Computed values

Formula	Space group	Theory	Result
Hf2TiNi4Ge4	Immm	r²SCAN	mean net atomic charge of Hf from Bader analysis 1.66 e; mean net atomic charge of Ti from Bader analysis 1.37 e; mean net atomic charge of Ni from Bader analysis -0.45 e; mean net atomic charge of Ge from Bader analysis -0.72 e
NdOs4B4	P42/n	r²SCAN	mean net atomic charge of Nd from Bader analysis 1.71 e; mean net atomic charge of Os from Bader analysis -0.25 e; mean net atomic charge of B from Bader analysis -0.17 e
RbGaH2	No. 62	r²SCAN	mean net atomic charge of Rb from Bader analysis 0.81 e; mean net atomic charge of Ga from Bader analysis 0.27 e; mean net atomic charge of H from Bader analysis -0.54 e
La4Cu2Sn5	No. 12	r²SCAN	mean net atomic charge of La from Bader analysis 1.38 e; mean net atomic charge of Cu from Bader analysis -0.44 e; mean net atomic charge of Sn from Bader analysis -0.92 e
MoBi2S	No. 12	r²SCAN+rVV10	mean net atomic charge of Mo from Bader analysis 0.85 e; mean net atomic charge of Bi from Bader analysis -0.02 e; mean net atomic charge of S from Bader analysis -0.81 e
Y4Pt3Zn	Imm2	r²SCAN	mean net atomic charge of Y from Bader analysis 1.69 e; mean net atomic charge of Pt from Bader analysis -1.90 e; mean net atomic charge of Zn from Bader analysis -1.04 e
RbKS	No. 62	r²SCAN+rVV10	mean net atomic charge of Rb from Bader analysis 0.77 e; mean net atomic charge of K from Bader analysis 0.76 e; mean net atomic charge of S from Bader analysis -1.53 e
C8H15FN6O4S	No. 2	r²SCAN+rVV10	mean net atomic charge of C from Bader analysis 0.98 e; mean net atomic charge of H from Bader analysis 0.32 e; mean net atomic charge of O from Bader analysis -1.30 e; mean net atomic charge of N from Bader analysis -1.34 e; mean net atomic charge of S from Bader analysis 1.30 e; mean net atomic charge of F from Bader analysis -0.68 e
C11H12OS2	No. 2	r²SCAN+rVV10	mean net atomic charge of C from Bader analysis -0.01 e; mean net atomic charge of H from Bader analysis 0.10 e; mean net atomic charge of O from Bader analysis -1.19 e; mean net atomic charge of S from Bader analysis 0.06 e
Co4NiIr4	No. 139	r²SCAN	mean net atomic charge of Co from Bader analysis 0.33 e; mean net atomic charge of Ni from Bader analysis 0.18 e; mean net atomic charge of Ir from Bader analysis -0.38 e
Nb2RhTe4	No. 12	r²SCAN	mean net atomic charge of Rh from Bader analysis -0.13 e; mean net atomic charge of Nb from Bader analysis 1.05 e; mean net atomic charge of Te from Bader analysis -0.49 e
K2AgBr3	Pnma	r²SCAN+rVV10	mean net atomic charge of K from Bader analysis 0.85 e; mean net atomic charge of Ag from Bader analysis 0.43 e; mean net atomic charge of Br from Bader analysis -0.71 e
Au2Zn	No. 194	r²SCAN	mean net atomic charge of Au from Bader analysis -0.34 e; mean net atomic charge of Zn from Bader analysis 0.68 e
In5Ga4Sn	Cm	r²SCAN	mean net atomic charge of In from Bader analysis 0.11 e; mean net atomic charge of Ga from Bader analysis -0.11 e; mean net atomic charge of Sn from Bader analysis -0.13 e
Sc5Zn	No. 12	r²SCAN	mean net atomic charge of Zn from Bader analysis -2.13 e
NaCa3IrO6	No. 167	r²SCAN	mean net atomic charge of Na from Bader analysis 0.85 e; mean net atomic charge of Ca from Bader analysis 1.59 e; mean net atomic charge of Ir from Bader analysis 1.91 e; mean net atomic charge of O from Bader analysis -1.25 e